Computed values

Crystal; System; Method; Minimum adsorbate–surface C–Mo distance [Å]; Minimum adsorbate–surface O–Mo distance [Å]; Intra-adsorbate C–H bond length [Å]; Intra-adsorbate C–O bond length [Å]
HCO adsorbed on CH₂CHCH₂-precovered Mo(110) with 2.7 CH₂CHCH₂ per nm²; 1.12 nm² cell; rev-vdW-DF2; 2.15; 2.09; 1.11; 1.43